gaseous RuBr4⁺, doublet, cation of: ruthenium tetrabromide / ωB97X-D3(BJ) / distance between the central Ru atom and a coordinating Br atom: 2.250 Å / narrowest Br–Ru–Br angle: 108 deg / largest angle subtended at Ru by two Br atoms: 110 deg
gaseous RuBr2(CO)4, name: dibromotetracarbonylruthenium / ωB97X-D3(BJ) / distance between the central Ru atom and a coordinating Br atom: 2.516 Å / minimum Ru–C distance between central atom and ligand: 1.919 Å / maximum Ru–C distance (central atom to ligand): 1.976 Å / Br-Ru-Br bond angle: 92 deg / smallest Br–Ru–C bond angle: 85 deg / ∠(Br–Ru–C)_max: 178 deg
gaseous RuBr, name: ruthenium monobromide / ωB97X-D3(BJ) / Ru–Br distance: 2.397 Å